Simulation summary

Calculations on the reaction Ti(CH3CH(CH3)O)3(CH3C(CH3)O)* → Ti(CH3CH(CH3)O)3* + CH3C(CH3)O* on N/Ti-terminated TiN(100) with harmonic transition-state theory on r²SCAN+rVV10//rev-vdW-DF2 (remark: the same calculation in rev-vdW-DF2 missed its lab check on barriers) yield a log10 of the forward rate constant in s⁻¹ at 200 °C of -4.6, a log10 of the forward rate constant in s⁻¹ at 300 °C of -0.9, a log10 of the forward rate constant in s⁻¹ at 400 °C of 1.6 and a log₁₀(k_−1/s⁻¹), reverse step, per site with θ = 1 for each reacting adsorbate, T = 300 °C of 8.4.
With harmonic transition-state theory on rev-vdW-DF2, we obtain for the reaction CH3C(O)O* → CH2C(O)O* + H* on Ru(10-15) (remark: this method missed its lab check on barriers) a log10 of the forward rate constant in s⁻¹ at 200 °C of 3.3, a log10 of the forward rate constant in s⁻¹ at 300 °C of 4.8, a log10 of the forward rate constant in s⁻¹ at 400 °C of 5.8 and a log₁₀(k_−1/s⁻¹), reverse step, per site with θ = 1 for each reacting adsorbate, T = 300 °C of 6.4.
With harmonic transition-state theory on rev-vdW-DF2, we obtain for CH$_3$C(CH$_2$)NCCH$_3$* → CH$_3$C(CH)NCCH$_3$* + H* on the Si-terminated CoSi$_2$(111) surface (remark: this method missed its lab check on barriers) a log10 of the forward rate constant in s⁻¹ at 200 °C of 9.1, a log10 of the forward rate constant in s⁻¹ at 300 °C of 9.5, a log10 of the forward rate constant in s⁻¹ at 400 °C of 9.7 and a log₁₀(k_−1/s⁻¹), reverse step, per site with θ = 1 for each reacting adsorbate, T = 300 °C of 8.2.
Calculations on TaBr_ads + H_ads -> Ta_ads + HBr_ads on Al$_3$Ta(110) (Al-terminated) with harmonic transition-state theory on rev-vdW-DF2 (remark: this method missed its lab check on barriers; a lower minimum lies just before the saddle) yield a log10 of the forward rate constant in s⁻¹ at 200 °C, per site at unit coverages of -8.3, a log10 of the forward rate constant in s⁻¹ at 300 °C, per site at unit coverages of -4.6 and a log10 of the forward rate constant in s⁻¹ at 400 °C, per site at unit coverages of -1.9.
With harmonic transition-state theory on r²SCAN+rVV10//rev-vdW-DF2, we obtain for the reaction MoCp(CO)2(NO)* → MoCp(CO)(NO)* + CO* on Mo(110) precovered with 1.1 (Cp) per nm² (in-plane cell area 1.75 nm²) (remark: the same calculation in rev-vdW-DF2 missed its lab check on clean surfaces' barriers; it may split as it lands; the barrier may be too high, as the path starts above the reactants' lowest state; may be too fast, as any rise to the separated fragments isn't counted) a log10 of the forward rate constant in s⁻¹ at 200 °C of 4.9, a log10 of the forward rate constant in s⁻¹ at 300 °C of 6.4 and a log10 of the forward rate constant in s⁻¹ at 400 °C of 7.4.
Calculations on CH$_3$C(CH$_3$)NCCH$_2$* → CH$_3$C(CH$_2$)NCCH$_2$* + H* on the Si-terminated NiSi$_2$(111) surface with harmonic transition-state theory on RPBE//rev-vdW-DF2 yield a log10 of the forward rate constant in s⁻¹ at 200 °C of 3.8, a log10 of the forward rate constant in s⁻¹ at 300 °C of 5.2, a log10 of the forward rate constant in s⁻¹ at 400 °C of 6.2 and a log₁₀(k_−1/s⁻¹), reverse step, per site with θ = 1 for each reacting adsorbate, T = 300 °C of 6.0.
With harmonic transition-state theory on r²SCAN+rVV10//rev-vdW-DF2, we obtain for SiHI$_3$* → SiI$_3$* + H* on the Si-terminated Mo$_3$Si(110) surface (remark: the same calculation in rev-vdW-DF2 missed its lab check on barriers; it probably has a faster way to split; only an estimate, as no saddle converged) a log10 of the forward rate constant in s⁻¹ at 200 °C of 1.6, a log10 of the forward rate constant in s⁻¹ at 300 °C of 3.6, a log10 of the forward rate constant in s⁻¹ at 400 °C of 5.0, a log₁₀(k_−1/s⁻¹), reverse step, per site with θ = 1 for each reacting adsorbate, T = 300 °C of 2.4 and a log10 of the reactive sticking coefficient at 300 °C of 0.0.
Calculations on the reaction cyclo[C(CH2CH3)CH2CH2CH2CH2]* → cyclo[C(CH2CH3)CH2CH2CH2CH]* + H* on Ni/Si-terminated NiSi(010) (axes b < a < c) with harmonic transition-state theory on r²SCAN+rVV10//rev-vdW-DF2 (remark: the same calculation in rev-vdW-DF2 missed its lab check on barriers) yield a log10 of the forward rate constant in s⁻¹ at 200 °C of 2.2, a log10 of the forward rate constant in s⁻¹ at 300 °C of 4.1, a log10 of the forward rate constant in s⁻¹ at 400 °C of 5.4 and a log₁₀(k_−1/s⁻¹), reverse step, per site with θ = 1 for each reacting adsorbate, T = 300 °C of -3.4.
With harmonic transition-state theory on optB88-vdW//rev-vdW-DF2, we obtain for the surface reaction CH$_2$NH* → CH$_2$* + NH* on the Si termination of TiSi(210) indexed with b < c < a (remark: the same calculation in rev-vdW-DF2 missed its lab check on barriers) a log10 of the forward rate constant in s⁻¹ at 200 °C of 4.5, a log10 of the forward rate constant in s⁻¹ at 300 °C of 6.1, a log10 of the forward rate constant in s⁻¹ at 400 °C of 7.3, a log₁₀(k_−1/s⁻¹), reverse step, per site with θ = 1 for each reacting adsorbate, T = 300 °C of -4.7 and a log10 of the reactive sticking coefficient at 300 °C of 0.0.
Calculations on the reaction SiHI* → SiI* + H* on Si-terminated C49-TiSi2(021) (axes a < c < b) with harmonic transition-state theory on rev-vdW-DF2 (remark: this method missed its lab check on barriers) yield a log10 of the forward rate constant in s⁻¹ at 200 °C of 11.2, a log10 of the forward rate constant in s⁻¹ at 300 °C of 11.5, a log10 of the forward rate constant in s⁻¹ at 400 °C of 11.8 and a log₁₀(k_−1/s⁻¹), reverse step, per site with θ = 1 for each reacting adsorbate, T = 300 °C of 7.0.
Calculations on the surface reaction Rh(CH$_2$CHCH$_2$)$_2$_ads → Rh(CH$_2$CHCH$_2$)(CH$_2$CHCH)_ads + H_ads on RhAl(110), Al/Rh termination with harmonic transition-state theory on optB88-vdW//rev-vdW-DF2 (remark: the same calculation in rev-vdW-DF2 missed its lab check on barriers) yield a log10 of the forward rate constant in s⁻¹ at 200 °C of 9.1, a log10 of the forward rate constant in s⁻¹ at 300 °C of 9.8, a log10 of the forward rate constant in s⁻¹ at 400 °C of 10.4 and a log₁₀(k_−1/s⁻¹), reverse step, per site with θ = 1 for each reacting adsorbate, T = 300 °C of 4.5.
With harmonic transition-state theory on r²SCAN+rVV10//rev-vdW-DF2, we obtain for the reaction H2* + F* → HF* + H* on Si-terminated TaSi2(10-12) (remark: the same calculation in rev-vdW-DF2 missed its lab check on barriers; DFT didn't follow the whole path) a log10 of the forward rate constant in s⁻¹ at 200 °C, per site at unit coverages of -1.8, a log10 of the forward rate constant in s⁻¹ at 300 °C, per site at unit coverages of 0.0, a log10 of the forward rate constant in s⁻¹ at 400 °C, per site at unit coverages of 1.3 and a log₁₀(k_−1/s⁻¹), reverse step, per site with θ = 1 for each reacting adsorbate, T = 300 °C of 7.8.
With harmonic transition-state theory on rev-vdW-DF2, we obtain for iodine abstraction from adsorbed Al(Me-amd)I by the aluminum/cobalt-terminated (110) face of CoAl to leave Al(Me-amd) and I on the surface (Me-amd: N,N'-dimethylacetamidinate) (remark: this method missed its lab check on barriers; a bond is so stretched that an adsorbate may be little more than its pieces) a log10 of the forward rate constant in s⁻¹ at 200 °C of 10.5, a log10 of the forward rate constant in s⁻¹ at 300 °C of 10.8 and a log10 of the forward rate constant in s⁻¹ at 400 °C of 11.0.
Calculations on the reaction Ru(CH3CH(CH2)CH3)Cl3* → Ru(CH3C(CH2)CH3)Cl3* + H* on Al-terminated RuAl(100) with harmonic transition-state theory on rev-vdW-DF2 (remark: this method missed its lab check on barriers; the barrier may be too low, as DFT didn't follow the whole path) yield a log10 of the forward rate constant in s⁻¹ at 200 °C of 9.1, a log10 of the forward rate constant in s⁻¹ at 300 °C of 9.7, a log10 of the forward rate constant in s⁻¹ at 400 °C of 10.2 and a log₁₀(k_−1/s⁻¹), reverse step, per site with θ = 1 for each reacting adsorbate, T = 300 °C of 9.0.
Calculations on the reaction Co(tmeda)Cl2* + Si* → Co(tmeda)Cl* + SiCl* on Co/Si-terminated CoSi(100) precovered with 14.1 Si per nm² (1.56 nm² cell, tmeda: tetramethylethylenediamine) with harmonic transition-state theory on rev-vdW-DF2 (remark: this method missed its lab check on clean surfaces' barriers; the surface itself rearranges; an adsorbed state may be short-lived; may be too fast, as any rise to the separated fragments isn't counted) yield a log10 of the forward rate constant in s⁻¹ at 200 °C, per site at unit coverages of 7.1, a log10 of the forward rate constant in s⁻¹ at 300 °C, per site at unit coverages of 8.3 and a log10 of the forward rate constant in s⁻¹ at 400 °C, per site at unit coverages of 9.1.
Calculations on the reaction AlH3(N(CH3)3)* → AlH2(N(CH3)3)* + H* on Al-terminated θ-CuAl2(001) precovered with 8.2 Cl per nm² (1.46 nm² cell) with harmonic transition-state theory on RPBE//rev-vdW-DF2 (remark: the surface itself rearranges; the saddle has no imaginary mode on a rigid slab; the layer rearranges into a higher form than its reference, and a lower one may exist; may be too fast, as any rise to the separated fragments isn't counted) yield a log10 of the forward rate constant in s⁻¹ at 200 °C of 8.1, a log10 of the forward rate constant in s⁻¹ at 300 °C of 9.0 and a log10 of the forward rate constant in s⁻¹ at 400 °C of 9.6.
With harmonic transition-state theory on optB88-vdW//rev-vdW-DF2, we obtain for the reaction CH3C(CH3)N* + O* → CH3C(CH2)N* + OH* on W(110) (remark: the same calculation in rev-vdW-DF2 missed its lab check on barriers) a log10 of the forward rate constant in s⁻¹ at 200 °C, per site at unit coverages of -1.3, a log10 of the forward rate constant in s⁻¹ at 300 °C, per site at unit coverages of 1.1, a log10 of the forward rate constant in s⁻¹ at 400 °C, per site at unit coverages of 2.8 and a log₁₀(k_−1/s⁻¹), reverse step, per site with θ = 1 for each reacting adsorbate, T = 300 °C of 7.4.
Calculations on splitting of Ir(C$_2$H$_5$)(CO)$_3$* into co-products Ir(CO)$_3$* and C$_2$H$_5$* on the (111) face of iridium with harmonic transition-state theory on optB88-vdW//rev-vdW-DF2 (remark: the same calculation in rev-vdW-DF2 missed its lab check on barriers; a ligand is bound by another atom than usual; the barrier may be far too high, as the path may not begin at the reactant's lowest pose) yield a log10 of the forward rate constant in s⁻¹ at 200 °C of -0.3, a log10 of the forward rate constant in s⁻¹ at 300 °C of 2.2 and a log10 of the forward rate constant in s⁻¹ at 400 °C of 3.9.
With harmonic transition-state theory on rev-vdW-DF2, we obtain for the formation of Mo(NH$_2$)* and CO* from Mo(NH$_2$)(CO)* on the Mo/N-terminated (001) facet of β-phase Mo$_2$N (remark: this method missed its lab check on barriers) a log10 of the forward rate constant in s⁻¹ at 200 °C of 6.8, a log10 of the forward rate constant in s⁻¹ at 300 °C of 8.0 and a log10 of the forward rate constant in s⁻¹ at 400 °C of 8.8.
With harmonic transition-state theory on rev-vdW-DF2, we obtain for CH$_3$CH$_2$CH$_2$CH$_2$* → CH$_3$CH$_2$CH$_2$CH* + H* on Co(0001) (remark: this method missed its lab check on barriers) a log10 of the forward rate constant in s⁻¹ at 200 °C of 8.7, a log10 of the forward rate constant in s⁻¹ at 300 °C of 9.5, a log10 of the forward rate constant in s⁻¹ at 400 °C of 10.1 and a log₁₀(k_−1/s⁻¹), reverse step, per site with θ = 1 for each reacting adsorbate, T = 300 °C of 7.7.
With harmonic transition-state theory on r²SCAN+rVV10//rev-vdW-DF2, we obtain for the surface step RuO$_3$(OH)(ads) → RuO$_3$(ads) + OH(ads) on CsCl-structured RuSi(110) with mixed Ru/Si termination (remark: the same calculation in rev-vdW-DF2 missed its lab check on barriers; the surface itself rearranges; only an estimate, as no saddle converged; a reactant or product has no intact minimum) a log10 of the forward rate constant in s⁻¹ at 200 °C of 10.0, a log10 of the forward rate constant in s⁻¹ at 300 °C of 10.6 and a log10 of the forward rate constant in s⁻¹ at 400 °C of 11.0.
With harmonic transition-state theory on rev-vdW-DF2, we obtain for Ta(NH$_3$)Br$_4$* → TaBr$_4$* + NH$_3$* on TaN(10$\bar{1}$1) (ε phase, N-term.) (remark: this method missed its lab check on barriers) a log10 of the forward rate constant in s⁻¹ at 200 °C of 0.6, a log10 of the forward rate constant in s⁻¹ at 300 °C of 2.8, a log10 of the forward rate constant in s⁻¹ at 400 °C of 4.4 and a log₁₀(k_−1/s⁻¹), reverse step, per site with θ = 1 for each reacting adsorbate, T = 300 °C of -6.5.
With harmonic transition-state theory on optB88-vdW//rev-vdW-DF2, we obtain for O$_3$* → O$_2$* + O* on Cu(111) (remark: the same calculation in rev-vdW-DF2 missed its lab check on barriers; it probably has a faster way to split) a log10 of the forward rate constant in s⁻¹ at 200 °C of 12.8, a log10 of the forward rate constant in s⁻¹ at 300 °C of 12.8, a log10 of the forward rate constant in s⁻¹ at 400 °C of 12.9, a log₁₀(k_−1/s⁻¹), reverse step, per site with θ = 1 for each reacting adsorbate, T = 300 °C of -1.4 and a log10 of the reactive sticking coefficient at 300 °C of 0.0.
With harmonic transition-state theory on RPBE//rev-vdW-DF2, we obtain for the surface reaction CH$_3$CH(CH$_3$)NCHCHNC(CH$_3$)CH$_3$_ads → CH$_3$CH(CH$_3$)NCHCHNC(CH$_2$)CH$_3$_ads + H_ads on NiAl(110), Al/Ni termination a log10 of the forward rate constant in s⁻¹ at 200 °C of 3.1, a log10 of the forward rate constant in s⁻¹ at 300 °C of 4.8, a log10 of the forward rate constant in s⁻¹ at 400 °C of 6.0 and a log₁₀(k_−1/s⁻¹), reverse step, per site with θ = 1 for each reacting adsorbate, T = 300 °C of 9.7.